We ran RPBE on the (210) surface of Pd₇PtIn₂Al₂ (Pm, #6) (remark: on the Pd3PtAl2 side of (210), C next to Pt, O to Al and In) and found that its energy of CO2's fragments side by side in RPBE is -0.08 eV.
We ran RPBE on the (112) surface of CaBe2Ge2-type LaNi₂As₂ (remark: on (112), C next to Ni, O to La and Ni) and found that its energy of CO2's fragments side by side in RPBE is -0.76 eV.
We ran RPBE on the (112̄0) surface of Cu₃₁Zn₆Ga₁₄ (R3m, #160) (remark: on the Cu9Zn2Ga4 side of (11−20), C next to Cu, O to Cu, Ga and Zn) and found that its energy of CO2's fragments side by side in RPBE is 0.66 eV.
We ran RPBE on the (001) surface of MgNi₂₆Pd₂In₈Ga₃N₈ (Pm, #6) (remark: on the MgNi2In3 side of (001), C next to Ni, O to In, Mg and Ni) and found that its energy of CO2's fragments side by side in RPBE is -0.18 eV.
When the (001) surface of MgV₁₀Cu₇ (Amm2, #38) is calculated with RPBE (remark: on the MgCu side of (001), C next to Cu, O to Cu and Mg), the energy of CO2's fragments side by side in RPBE is -0.36 eV.
When the (100) surface of YPd₄Cu₆Au₂ (Cm, #8) is calculated with RPBE (remark: on the YPd3Au side of (100), C next to Pd, O to Au, Pd and Y), the energy of CO2's fragments side by side in RPBE is 0.36 eV.
When the (011̄2) surface of cuprous chromite (R3̄m, #166) is calculated with RPBE (remark: on (01−12), nearest to Cr), the energy of CO2's fragments side by side in RPBE is 1.40 eV.
When the (110) surface of MnSnSb₂ (I4̄2d, #122) is calculated with RPBE (remark: on (110), C nearest to Sb, O to Mn and Sb), the energy of CO2's fragments side by side in RPBE is 1.29 eV.
We ran RPBE on the (100) surface of Ba₂Pd₃PtTl₂In₂ (Pm, #6) (remark: on the PdIn side of (100), C next to Pt, O to Ba and Tl) and found that its energy of CO2's fragments side by side in RPBE is -0.86 eV.
When the (001) surface of Na2PdPtIn (P2/m) is calculated with RPBE (remark: on (001), C next to Pt, O to In, Na and Pd), the energy of CO2's fragments side by side in RPBE is 0.24 eV.